Simulation summary

Formula & System & Functional & Remark & ΔE vs. rutile [meV per formula unit] \\
\hline
anatase TiO2 with 1 Mg for Ti and 2 Sb for Ti in 16 formula units & lowest arrangement found, stress-free & LDA & the same calculation in r2SCAN+rVV10 missed its lab check; the rutile cell can't hold a distortion that may lower it; these methods wrongly put other TiO2 phases below rutile & 21.2 \\